First-principles data

Crystal	System	Theory	Remark	Result
Si27C18O45H54 model of organosilicate glass (SiCOH) with a methyl-to-silicon ratio of 2:3	one NO molecule	transition-state theory on r²SCAN+rVV10	not checked against measurements; the glass is a bond-switching model; the search can miss sites where the gas takes an electron or reacts; uncertain by an order of magnitude or more; a real film may be far more permeable; in some cells one of the path's saddles is unconfirmed, so the barrier may be too low, or the top is approximate, as no saddle converged, or what the saddle joins is unconfirmed	log10 of the permeability coefficient in mol/(m·s·Pa) at infinite dilution and 25 °C, median over 5 simulation cells -16.2; log10 of the permeability coefficient in mol/(m·s·Pa) at infinite dilution and 200 °C, median over 5 simulation cells -15.6; log10 of the permeability coefficient in mol/(m·s·Pa) at infinite dilution and 400 °C, median over 5 simulation cells -15.2
a-SiO2	one Kr atom, at the bottleneck of one simulation cell, within a ring of 9 Si and 9 O, centered 2.18 Å from the nearest atom of the unperturbed glass, shortest contact Kr···O 2.70 Å	transition-state theory on r²SCAN+rVV10	not checked against measurements; a learned potential made the glass; uncertain by an order of magnitude or more	cell-specific log10 permeability (mol/(m s Pa), dilute gas, T = 200 °C) -31.9; cell-specific log10 permeability (mol/(m s Pa), dilute gas, T = 400 °C) -26.6; cell-specific log10 permeability (mol/(m s Pa), dilute gas, T = 900 °C) -21.3
a-SiCN:H (39 at.% H, Si36N22C28H54)	one CH4 molecule	transition-state theory on rev-vdW-DF2 on r²SCAN+rVV10 geometries	not checked against measurements; the glass is a bond-switching model; uncertain by an order of magnitude or more; a real film may be far more permeable; in some cells one of the path's saddles is unconfirmed, so the barrier may be too low	log10 of the permeability coefficient in mol/(m·s·Pa) at infinite dilution and 25 °C, median over 5 simulation cells -30.8; log10 of the permeability coefficient in mol/(m·s·Pa) at infinite dilution and 200 °C, median over 5 simulation cells -25.1; log10 of the permeability coefficient in mol/(m·s·Pa) at infinite dilution and 400 °C, median over 5 simulation cells -22.1
H-free amorphous silicon oxycarbide with 9 at.% C (Si42C10O64 model)	one NO molecule, diffusion bottleneck in a single cell, its center 2.82 Å from the closest atom of the guest-free glass, closest contact d(N–O) = 2.87 Å	transition-state theory on r²SCAN+rVV10	not checked against measurements; the glass is a bond-switching model; the search can miss sites where the gas takes an electron or reacts; what the saddle joins is unconfirmed; the top is approximate, as no saddle converged; uncertain by an order of magnitude or more; a real film may be far more permeable	cell-specific log10 permeability (mol/(m s Pa), dilute gas, T = 25 °C) -11.6; cell-specific log10 permeability (mol/(m s Pa), dilute gas, T = 200 °C) -12.7; cell-specific log10 permeability (mol/(m s Pa), dilute gas, T = 400 °C) -13.1; cell-specific log10 permeability (mol/(m s Pa), dilute gas, T = 900 °C) -13.4
organosilicate glass (SiCOH) with one methyl group to three Si (modelled as Si30C10O55H30)	one triplet O2 molecule, at one cell's bottleneck, centred 1.83 Å from the nearest atom of the undisturbed glass, closest contact O to H 2.46 Å	transition-state theory on r²SCAN+rVV10	not checked against measurements; the glass is a bond-switching model; the search can miss sites where the gas takes an electron or reacts; uncertain by an order of magnitude or more; a real film may be far more permeable	cell-specific log10 permeability (mol/(m s Pa), dilute gas, T = 25 °C) -14.0; cell-specific log10 permeability (mol/(m s Pa), dilute gas, T = 200 °C) -13.9; cell-specific log10 permeability (mol/(m s Pa), dilute gas, T = 400 °C) -13.8
a-Si4O5N2	one H2 molecule	transition-state theory on r²SCAN on r²SCAN+rVV10 geometries	not checked against measurements; a learned potential made the glass; uncertain by an order of magnitude or more; a real film may be far more permeable; in some cells the top is approximate, as no saddle converged	log10 of the permeability coefficient in mol/(m·s·Pa) at infinite dilution and 25 °C, median over 5 simulation cells -26.2; log10 of the permeability coefficient in mol/(m·s·Pa) at infinite dilution and 200 °C, median over 5 simulation cells -21.3; log10 of the permeability coefficient in mol/(m·s·Pa) at infinite dilution and 400 °C, median over 5 simulation cells -18.8; log10 of the permeability coefficient in mol/(m·s·Pa) at infinite dilution and 900 °C, median over 5 simulation cells -16.1